Calculated properties

We ran LDA on a thin (100)-oriented layer of ZrO2 (with a thickness of about 8 Å) and found that its calculated E_gap is 3.50 eV.
When the (11-20) facet of Al3Ir in P63/mmc (8.6 Å thick film) is calculated with LDA, the density of states within about 0.2 eV of the Fermi energy is 0.282 states/eV per atom.
When neutral Al on the As site (AlAs) in AlIn2P2As in P3m1 (supercell size: 24 atoms, reference: pure elements) is calculated with PET-OMat-S (machine-learned potential), the formation energy is 1.93 eV.
When bulk HfO2 (phase not stated) is measured, the smallest direct gap is 5.9 eV. We ran HSE06@PBE on the (100) facet of ferroelectric orthorhombic HfO2 (10.5 Å thick film) and found that its calculated direct gap Eg,dir is 5.915 eV.
When a two-dimensional (2D) nanosheet of BiSbSeTe2 in P2/m (number of layers: 2) is calculated with PBE+D3, the ionization potential is 4.88 eV.
When W substituting for Cr in rock-salt CrN in Fm-3m (1 in 16) is calculated with GGA-PBEsol (remark: not the ground state), the lattice parameter a is 4.090 angstrom, the average distance from the impurity site to the 6 nearest atoms is 2.094 angstrom and the change in average atomic volume is 2.137 %.
We ran GGA-PBEsol on P substituting for C (next to 4 Ta) in TaSiC2 in P3m1 (1 in 16) and found that its substitution energy E_sub is 0.33 eV.
We ran GGA-PBE on the (110) surface of SnPbS2 in P4/mmm (11.7 Å film) and found that its CBM depth below vacuum is 3.13 eV.